Relaxed structures from a DFT study of interstitial H at the As core of the 90° Shockley partial in AlAs (F-43m)

They can include metastable forms and reference structures, such as a clean host or a free molecule. Learned potentials proposed many of the starting structures, and made any amorphous part.

The defect in the dipole's cell (Al288As288H, charge +1), relaxed in r2SCAN:
577
Lattice="19.6482 -19.728 0.0167 22.0094 19.728 -0.0284 0 0 16.0645" pbc="T T T"
Al 22.74 -16.022 0.013
As 22.633 -13.562 0.007
As 15.686 -13.538 0.011
Al 18.018 -12.721 0.011
As 10.992 -10.267 0.027
As 17.981 -10.262 0.008
Al 20.306 -9.445 0.006
As 20.34 -6.984 0.005
Al 22.658 -6.16 0.001
Al 29.517 -6.249 0.015
Al 8.613 -6.123 0.019
As 29.556 -3.785 0.005
As 36.258 -3.781 0
As 8.519 -3.668 0.02
As 22.79 -3.696 -0.003
Al 3.819 -2.863 0.012
Al 18.212 -2.867 -0.001
Al 1.113 0.422 0.013
Al 7.934 0.401 0.039
As 21.2 2.877 -0.006
As 35.48 2.875 0.008
Al 23.526 3.716 -0.009
Al 37.818 3.738 -0.015
Al 16.69 3.755 -0.002
As 30.656 6.114 0.039
As 16.756 6.199 0.006
As 23.637 6.174 -0.002
Al 19.05 7.002 0
Al 25.965 6.991 0.004
Al 32.99 6.974 0.009
As 12.153 9.416 -0.013
As 19.067 9.456 0.007
As 26.001 9.454 0.001
Al 14.454 10.208 0.025
Al 21.367 10.282 -0.003
Al 28.328 10.282 0.013
As 21.324 12.745 -0.006
As 28.301 12.746 -0.003
Al 16.709 13.482 -0.001
Al 23.633 13.568 -0.009
As 23.513 16.028 -0.021
Al 18.874 16.834 -0.012
As 3.442 -0.416 0.072
Al 30.633 3.634 0.089
As 14.422 12.66 0.068
Al 31.861 -3.089 0.188
Al 13.979 0.614 0.25
As 32.322 -0.663 0.61
Al 11.654 0.604 1.361
As 34.619 -0.72 1.476
As 12.261 -3.575 1.859
As 28.831 -0.482 1.935
Al 24.373 0.43 1.93
As 10.971 2.93 1.921
As 16.987 -16.817 2.016
Al 19.312 -16 2.02
As 19.181 -13.547 2.017
As 26.065 -13.529 1.99
Al 14.486 -12.748 2.022
Al 21.496 -12.731 2.015
As 14.477 -10.272 2.016
As 21.453 -10.274 2.011
As 28.332 -10.286 1.995
Al 30.646 -9.542 2.008
Al 9.829 -9.395 2.037
Al 16.817 -9.44 2.018
Al 23.76 -9.45 2.01
As 30.627 -7.106 2.012
As 16.857 -6.974 2.021
As 23.785 -6.992 2.008
As 9.843 -6.905 2.025
Al 19.195 -6.156 2.014
Al 26.092 -6.192 2.005
Al 12.194 -6.057 1.954
As 5.032 -3.669 2.028
As 19.331 -3.694 2.018
As 26.185 -3.727 1.998
Al 35.105 -3.127 2.043
Al 21.669 -2.858 2.002
Al 28.488 -2.945 2.014
Al 14.704 -2.815 1.986
As 22.026 -0.408 1.984
Al 17.548 0.409 2.031
Al 39.354 0.472 1.951
As 4.228 2.869 2.001
As 17.771 2.87 2.006
As 24.698 2.879 1.989
Al 34.189 3.586 2.015
Al 20.071 3.706 2.007
Al 27.06 3.684 1.998
Al 6.493 3.752 1.964
Al 13.237 3.791 1.97
As 34.157 6.078 2.014
As 13.297 6.228 2.004
As 20.18 6.166 2.008
As 27.143 6.152 2.007
Al 8.715 7.001 1.956
Al 15.604 6.983 2.013
Al 22.487 7.001 2.007
Al 29.486 6.966 2.048
As 15.611 9.43 2.03
As 29.517 9.45 2.021
As 22.523 9.464 2.007
Al 17.906 10.25 2.014
Al 24.84 10.291 2.008
As 17.865 12.711 2.014
As 24.811 12.756 2.002
Al 20.158 13.543 2.003
Al 27.134 13.595 2.006
As 20.039 16.01 1.988
Al 22.332 16.851 1.985
As 21.999 19.308 1.985
Al 32.915 -6.335 2.117
Al 7.361 -2.791 2.061
As 15.274 -0.421 2.063
Al 4.651 0.424 2.056
As 31.772 2.76 2.144
As 7.027 -0.343 2.18
As 32.84 -3.891 2.251
Al 31.057 0.395 2.458
H 34.426 0.146 2.73
As 11.798 -0.389 3.676
Al 11.205 -2.759 3.929
As 38.25 -0.433 3.948
Al 27.696 0.417 3.896
As 20.446 -16.848 4.029
Al 22.753 -16.022 4.03
As 22.632 -13.567 4.023
As 15.693 -13.53 4.03
Al 18.027 -12.719 4.026
Al 24.933 -12.745 4.015
As 10.993 -10.273 4.037
As 17.986 -10.264 4.022
As 24.884 -10.293 4.016
Al 27.187 -9.502 4.008
Al 13.318 -9.394 4.017
Al 20.31 -9.447 4.02
As 27.18 -7.06 4.013
As 20.344 -6.989 4.018
As 13.338 -6.907 3.995
Al 29.493 -6.351 4.022
Al 22.659 -6.161 4.014
Al 15.699 -6.118 4.027
Al 8.686 -6.004 4.036
As 29.48 -3.927 4.006
As 15.803 -3.654 4.036
As 22.784 -3.701 4.009
As 8.716 -3.49 4.04
Al 3.799 -2.872 4.027
Al 25.098 -2.879 4.003
Al 18.186 -2.85 4.022
As 3.45 -0.42 4.018
As 25.4 -0.422 3.974
Al 1.138 0.429 4
Al 14.095 0.39 4.037
Al 20.92 0.424 4.024
As 28.217 2.839 4.027
As 14.327 2.863 3.963
As 21.213 2.877 4.01
As 35.489 2.921 4.03
As 7.566 3.011 3.998
Al 16.624 3.685 4.005
Al 23.539 3.713 4.001
Al 9.868 3.779 3.95
Al 37.847 3.756 3.998
As 16.723 6.146 4.019
As 9.859 6.226 3.959
As 23.651 6.177 4.009
Al 12.157 7.008 4.007
Al 19.024 6.971 4.014
Al 25.978 7.005 4.012
Al 32.989 6.968 4.024
As 12.149 9.448 4.015
As 19.053 9.431 4.017
As 26.024 9.476 4.012
Al 14.463 10.2 4.045
Al 21.355 10.267 4.015
Al 28.354 10.324 4.021
As 21.316 12.73 4.011
As 28.362 12.809 4.009
Al 16.72 13.488 4.032
Al 23.624 13.557 4.007
As 23.499 16.017 3.996
Al 18.904 16.814 4.005
As 36.288 -3.763 4.058
As 18.582 -0.409 4.078
Al 30.621 3.628 4.138
As 30.651 6.107 4.077
As 14.444 12.643 4.086
Al 31.686 -3.054 4.27
Al 8.05 0.612 4.272
Al 36.1 0.604 4.329
As 31.195 -0.629 4.789
Al 10.371 0.601 5.384
As 28.879 -0.62 5.772
As 10.982 2.934 5.937
As 16.968 -16.846 6.041
Al 19.298 -16.015 6.04
As 19.171 -13.559 6.037
As 26.065 -13.526 6.038
Al 14.521 -12.704 6.042
Al 21.489 -12.74 6.034
As 21.445 -10.282 6.03
As 28.339 -10.28 6.016
As 14.494 -10.241 6.023
Al 23.752 -9.459 6.022
Al 30.648 -9.511 6.042
Al 9.829 -9.397 6.043
Al 16.831 -9.43 6.03
As 30.64 -7.068 6.05
As 16.87 -6.972 6.022
As 23.772 -7.004 6.024
As 9.842 -6.908 6.04
Al 19.204 -6.156 6.025
Al 26.08 -6.218 6.023
Al 12.191 -6.057 6.023
As 26.152 -3.764 6.019
As 5.009 -3.7 6.027
As 19.339 -3.699 6.019
As 12.25 -3.571 6.024
Al 28.458 -3.041 6.002
Al 21.674 -2.863 6.019
Al 7.325 -2.808 6.031
As 34.798 -0.501 5.966
As 22.038 -0.416 6.024
Al 24.35 0.444 5.999
Al 39.382 0.436 5.996
As 4.219 2.875 6.028
As 17.748 2.866 6.018
As 24.682 2.891 6.016
Al 13.269 3.721 5.98
Al 20.061 3.695 6.014
Al 27.031 3.71 6.013
Al 6.494 3.753 6.032
As 13.292 6.175 6.001
As 20.173 6.158 6.021
As 27.134 6.171 6.026
As 34.202 6.18 6.034
Al 8.719 7.001 5.979
Al 15.594 6.966 6.028
Al 22.484 6.99 6.017
As 15.609 9.416 6.049
As 22.519 9.453 6.021
As 29.512 9.465 6.034
Al 17.907 10.233 6.027
Al 24.836 10.278 6.019
As 17.877 12.69 6.029
As 24.801 12.74 6.014
Al 20.164 13.541 6.022
Al 27.122 13.573 6.011
As 20.049 16.008 6.018
Al 22.343 16.85 6.009
As 22.053 19.314 5.994
Al 32.941 -6.308 6.108
Al 35.138 -2.974 6.059
Al 14.665 -2.792 6.062
As 6.753 -0.41 6.104
Al 4.482 0.415 6.066
Al 17.38 0.419 6.071
Al 34.275 3.726 6.087
Al 29.474 6.988 6.061
As 32.911 -3.859 6.19
As 14.995 -0.347 6.185
As 31.948 2.851 6.167
Al 32.577 0.48 6.483
As 10.223 -0.406 7.682
Al 10.839 -2.784 7.938
As 25.554 -0.417 7.945
Al 27.929 0.426 7.905
Al 35.966 0.398 7.939
Al 22.742 -16.02 8.049
As 22.636 -13.56 8.042
As 15.684 -13.55 8.049
Al 18.014 -12.725 8.047
Al 24.927 -12.701 8.032
As 17.98 -10.265 8.042
As 24.898 -10.252 8.032
Al 27.209 -9.462 8.024
Al 13.326 -9.418 8.036
Al 20.305 -9.446 8.039
As 20.34 -6.985 8.038
As 27.226 -7.005 8.031
As 13.368 -6.948 8.011
Al 22.658 -6.16 8.033
Al 15.718 -6.142 8.033
As 29.6 -3.754 8.043
As 36.288 -3.805 8.042
As 15.852 -3.688 8.028
As 22.789 -3.695 8.03
Al 3.822 -2.864 8.048
Al 18.211 -2.866 8.032
Al 25.109 -2.864 8.019
As 18.584 -0.425 8.025
As 38.271 -0.433 7.989
Al 20.9 0.427 8.012
As 7.629 2.876 8.012
As 21.199 2.879 8.026
As 28.244 2.864 7.999
As 14.407 3.012 8.015
Al 23.525 3.717 8.022
Al 37.807 3.721 8.034
Al 9.886 3.762 7.952
Al 16.69 3.755 8.03
As 9.855 6.206 7.982
As 16.756 6.198 8.037
As 23.637 6.175 8.03
Al 12.162 6.974 8.009
Al 19.051 7.001 8.032
Al 25.964 6.992 8.036
Al 32.986 6.987 8.044
As 12.155 9.416 8.019
As 19.067 9.455 8.038
As 26 9.455 8.033
Al 21.368 10.279 8.031
Al 28.327 10.283 8.044
As 21.327 12.74 8.032
As 28.3 12.747 8.028
Al 16.72 13.47 8.035
Al 23.635 13.565 8.026
As 23.518 16.024 8.019
Al 18.893 16.827 8.026
As 20.439 -16.851 8.051
As 10.99 -10.257 8.058
Al 29.534 -6.225 8.051
Al 8.612 -6.122 8.051
As 8.518 -3.667 8.052
As 3.453 -0.417 8.113
Al 1.129 0.423 8.07
Al 7.933 0.401 8.072
As 35.481 2.834 8.058
Al 30.629 3.647 8.13
As 30.652 6.125 8.069
Al 14.456 10.207 8.058
As 14.43 12.658 8.102
Al 31.912 -3.026 8.254
Al 13.979 0.613 8.282
As 32.468 -0.613 8.761
Al 11.654 0.603 9.393
As 34.757 -0.625 9.8
As 12.26 -3.574 9.892
As 26.067 -13.528 10.023
Al 21.491 -12.733 10.048
As 14.477 -10.272 10.048
As 21.452 -10.275 10.044
As 28.336 -10.282 10.027
Al 30.65 -9.535 10.039
Al 23.759 -9.45 10.042
As 30.639 -7.098 10.043
As 23.786 -6.992 10.039
Al 19.194 -6.157 10.046
Al 26.094 -6.189 10.035
Al 12.193 -6.055 9.987
As 19.33 -3.695 10.05
As 26.19 -3.725 10.026
Al 21.667 -2.858 10.033
Al 28.493 -2.938 10.039
Al 14.704 -2.814 10.018
As 28.835 -0.475 9.958
As 22.023 -0.408 10.016
Al 24.37 0.431 9.962
Al 39.329 0.437 10.018
As 4.229 2.869 10.036
As 10.971 2.929 9.953
As 17.771 2.87 10.038
As 24.696 2.88 10.021
Al 20.071 3.707 10.039
Al 27.058 3.687 10.03
Al 6.494 3.753 9.997
Al 13.237 3.79 10.002
As 34.15 6.091 10.038
As 13.297 6.227 10.036
As 20.18 6.167 10.041
As 27.142 6.154 10.039
Al 8.716 7.004 9.989
Al 15.605 6.981 10.045
Al 22.487 7 10.041
As 22.523 9.463 10.042
Al 17.907 10.246 10.049
Al 24.84 10.29 10.042
As 24.811 12.755 10.038
Al 20.158 13.543 10.04
Al 27.134 13.594 10.04
As 20.041 16.005 10.032
Al 22.331 16.849 10.024
As 21.992 19.304 10.026
As 16.982 -16.84 10.055
Al 19.299 -16.008 10.058
As 19.177 -13.553 10.052
Al 14.48 -12.75 10.057
Al 9.828 -9.39 10.069
Al 16.815 -9.441 10.051
As 16.856 -6.974 10.053
As 9.842 -6.901 10.057
Al 32.928 -6.323 10.149
As 5.033 -3.671 10.065
Al 35.143 -3.057 10.057
Al 7.361 -2.792 10.096
As 15.274 -0.421 10.095
Al 4.654 0.424 10.097
Al 17.548 0.41 10.064
Al 34.191 3.598 10.06
Al 29.483 6.972 10.08
As 15.613 9.426 10.061
As 29.515 9.454 10.053
As 17.869 12.703 10.053
As 7.029 -0.344 10.215
As 31.762 2.787 10.177
As 32.886 -3.882 10.284
Al 31.058 0.42 10.479
As 11.798 -0.389 11.709
Al 27.695 0.416 11.92
Al 35.74 0.427 11.913
Al 24.931 -12.746 12.047
As 24.883 -10.294 12.047
Al 27.186 -9.503 12.039
Al 13.317 -9.393 12.048
As 27.179 -7.062 12.043
As 20.342 -6.993 12.049
As 13.338 -6.906 12.027
Al 29.493 -6.353 12.049
Al 22.656 -6.163 12.044
As 29.481 -3.931 12.028
As 22.782 -3.703 12.039
Al 25.096 -2.879 12.029
Al 11.205 -2.759 11.962
As 25.399 -0.423 12.003
As 38.112 -0.422 11.961
Al 1.126 0.424 12.039
As 14.327 2.863 11.996
As 21.213 2.877 12.043
As 35.454 2.866 12.043
As 7.567 3.01 12.03
Al 16.624 3.685 12.038
Al 23.539 3.713 12.034
Al 37.799 3.712 12.023
Al 9.869 3.779 11.982
As 9.859 6.225 11.991
As 23.651 6.177 12.043
Al 12.156 7.007 12.039
Al 19.024 6.971 12.048
Al 25.978 7.004 12.046
As 12.148 9.445 12.046
As 26.025 9.476 12.046
Al 21.354 10.268 12.05
As 21.314 12.731 12.048
As 28.362 12.809 12.043
Al 23.622 13.558 12.042
As 23.497 16.017 12.035
Al 18.879 16.851 12.026
As 20.445 -16.851 12.062
Al 22.75 -16.023 12.063
As 15.68 -13.559 12.058
As 22.631 -13.568 12.055
Al 18.01 -12.732 12.057
As 10.992 -10.268 12.068
As 17.981 -10.273 12.053
Al 20.304 -9.453 12.051
Al 15.699 -6.118 12.059
Al 8.686 -6.005 12.07
As 36.281 -3.775 12.085
As 15.803 -3.653 12.068
As 8.717 -3.491 12.074
Al 3.795 -2.872 12.063
Al 18.186 -2.85 12.054
As 3.443 -0.421 12.054
As 18.582 -0.408 12.111
Al 14.095 0.39 12.07
Al 20.921 0.424 12.057
As 28.212 2.84 12.059
As 16.723 6.145 12.052
As 30.647 6.117 12.11
Al 32.988 6.973 12.051
As 19.053 9.431 12.053
Al 14.463 10.195 12.075
Al 28.355 10.323 12.055
As 14.446 12.633 12.115
Al 16.717 13.49 12.066
Al 30.612 3.64 12.167
Al 31.689 -3.059 12.277
Al 8.052 0.612 12.306
As 31.169 -0.638 12.778
Al 10.373 0.601 13.418
As 28.874 -0.627 13.797
As 34.789 -0.475 13.941
As 28.335 -10.284 14.048
As 26.144 -3.768 14.046
Al 28.448 -3.049 14.019
Al 24.353 0.442 14.031
Al 39.3 0.426 13.979
As 10.982 2.934 13.97
As 24.683 2.889 14.049
Al 13.27 3.722 14.013
Al 20.061 3.694 14.047
Al 27.032 3.708 14.046
As 13.292 6.175 14.033
Al 8.718 6.998 14.011
As 24.801 12.739 14.047
Al 27.122 13.572 14.045
As 20.029 16.021 14.042
Al 22.325 16.858 14.039
As 21.999 19.317 14.015
As 16.959 -16.848 14.062
Al 19.286 -16.019 14.066
As 19.167 -13.562 14.066
As 26.064 -13.528 14.069
Al 14.516 -12.709 14.062
Al 21.484 -12.743 14.064
As 21.442 -10.284 14.061
As 14.493 -10.244 14.052
Al 23.749 -9.462 14.052
Al 30.645 -9.517 14.072
Al 9.831 -9.4 14.078
Al 16.829 -9.432 14.059
As 30.634 -7.076 14.079
As 16.869 -6.973 14.054
As 23.768 -7.007 14.054
As 9.843 -6.91 14.074
Al 32.935 -6.32 14.13
Al 19.204 -6.157 14.056
Al 26.076 -6.222 14.051
Al 12.191 -6.057 14.056
As 5.009 -3.701 14.06
As 19.34 -3.7 14.051
As 12.251 -3.572 14.056
Al 21.675 -2.864 14.051
Al 35.11 -2.948 14.062
Al 7.325 -2.809 14.064
Al 14.665 -2.792 14.095
As 6.753 -0.411 14.136
As 22.04 -0.417 14.057
Al 4.482 0.414 14.097
Al 17.38 0.419 14.104
As 4.22 2.874 14.059
As 17.748 2.866 14.051
Al 34.265 3.716 14.071
Al 6.494 3.752 14.063
As 20.174 6.158 14.054
As 27.135 6.169 14.06
As 34.198 6.173 14.058
Al 15.594 6.966 14.061
Al 22.484 6.99 14.05
Al 29.475 6.988 14.097
As 15.608 9.416 14.083
As 22.519 9.453 14.054
As 29.513 9.465 14.07
Al 17.905 10.236 14.062
Al 24.836 10.278 14.053
As 17.872 12.693 14.065
Al 20.155 13.553 14.053
As 32.899 -3.877 14.203
As 14.996 -0.347 14.218
As 31.939 2.845 14.187
Al 32.555 0.462 14.438
As 10.224 -0.407 15.715
Al 35.976 0.48 15.84
Al 27.935 0.42 15.935
As 13.368 -6.951 16.042
Al 10.84 -2.785 15.97
As 25.559 -0.42 15.978
As 38.245 -0.423 16.027
Al 20.901 0.425 16.044
As 7.63 2.876 16.044
As 28.246 2.858 16.033
As 14.407 3.013 16.048
Al 9.886 3.762 15.984
As 9.855 6.206 16.014
Al 12.161 6.974 16.042
As 20.437 -16.852 16.075
Al 24.924 -12.706 16.063
As 24.892 -10.257 16.063
Al 27.202 -9.472 16.055
Al 13.326 -9.421 16.066
As 27.211 -7.018 16.063
Al 15.719 -6.144 16.064
As 15.853 -3.689 16.06
Al 25.11 -2.867 16.05
As 18.586 -0.425 16.057
